{"formula": "cesium potassium mercury antimonide (Cs2K2HgSb2)", "sg": "R-3m", "case": "(11-20) face, thickness t = 6.1 Å", "xc": "hybrid DFT (HSE06)", "VBM depth below vacuum [eV]": 2.6}
{"formula": "intermetallic PdNi4Cu3", "sg": "P2/c", "case": "Zn-on-Cu substitution (Zn_Cu) (site 1 of 2), 1 of 12 replaced", "xc": "r²SCAN+rVV10", "average DOS within approximately ±0.4 eV of the Fermi level [states/eV per atom]": 0.864, "spin polarisation in the vicinity of the Fermi level [%]": -61.39, "total spin moment per cell [μ_B]": 10.69, "maximum site-projected spin moment [μ_B]": 0.735}
{"formula": "intermetallic In8Sn3", "sg": "C2/m", "case": "(100) face, thickness t = 15.3 Å", "xc": "vdW-DF", "remark": "doubtful: the cells may differ in a second way, such as a distortion that only some of them made, so their differences needn't come from the stated change", "average DOS within approximately ±0.2 eV of the Fermi level [states/eV per atom]": 0.398}
{"formula": "tungstic oxide (WO3)", "sg": "Pbcm", "case": "N-on-O substitution (N_O) (site 1 of 3), 1 of 24 replaced", "xc": "DFT (r2SCAN)", "total spin moment per cell [μ_B]": 1, "maximum site-projected spin moment [μ_B]": 0.642}
{"formula": "intermetallic Sr2Ir2Sn", "sg": "C2/c", "xc": "DFT (r2SCAN)", "volume per atom [Å^3/atom]": 25}
{"formula": "intermetallic Mg3Y3RhPd2", "sg": "P-62m", "case": "(10-10) face, thickness t = 19.0 Å", "xc": "DFT-PBEsol", "surface energy γ [J m-2]": 1.2}
{"formula": "Sn3Ge3Se2Te4", "sg": "P1", "case": "Al-on-Ge substitution (Al_Ge) (site 3 of 3), 1 of 6 replaced", "xc": "rVV10", "substitutional energy [eV]": 0.1}
{"formula": "TaCo2Al5", "sg": "I4/mmm", "case": "(100) surface, 7.8 Å film", "xc": "PBEsol+DMFT", "maximum long-time d-shell magnetic moment in the paramagnetic phase [μ_B]": 0.373, "maximum short-time (τ = 0) d-shell moment [μ_B]": 1.385, "quasiparticle mass enhancement 1/Z": 1.286}
{"formula": "RuSnPb7", "sg": "P-6", "xc": "MACE-MPA-0 (machine-learned potential)", "heat of formation [eV/atom]": 0.1}
{"formula": "Ga2Te4Se", "sg": "C2/m", "xc": "rVV10", "volume per atom [Å^3/atom]": 31}
{"formula": "LaAu10Ag2", "sg": "P-1", "case": "neutral Ag vacancy (site 2 of 2), 26-atom cell", "xc": "DFT (r2SCAN)", "average outward breathing displacement of the defect's nearest neighbours [Å]": -0.108, "max. displacement of host atoms [Å]": 0.255}
{"formula": "barium copper oxide (Ba2CuO4)", "sg": "I4/mmm", "case": "(001) face, thickness t = 19.1 Å", "xc": "DFT-PBEsol", "work function [eV]": 3.3}